DFT (r2SCAN) gives Ta3NbNi4Pt4 intermetallic in Pmm2, #25 a calculated band gap of 0.00 eV.
r2SCAN+SOC predicts that a (100)-oriented surface of La2Rh2In intermetallic in P4/mbm, #127 (3.8 Å thick layer) has a calculated band gap of 0.00 eV.